1. SiCl2OC(CH3)(CHC(CH3)(O)) adsorbed on Ni/Si-terminated NiSi(010) (axes b < a < c): rev-vdW-DF2 O-Si bond length within the adsorbate 1.66 Å, longest Si-Cl bond length within the adsorbate 2.11 Å